Simulation summary

Formula & Space group & Functional & Remark & Bulk over shear modulus & Longitudinal sound speed [km/s] & Transverse sound speed [km/s] & Mean sound speed [km/s] & Debye temperature [K] & Minimum lattice thermal conductivity [W/(m K)] \\
\hline
intermetallic MnGa & C2/m, no. 12 & r²SCAN & metallic, and in good metals electrons carry most of the heat & 1.78 & 4.74 & 2.68 & 2.98 & 366 & 0.95 \\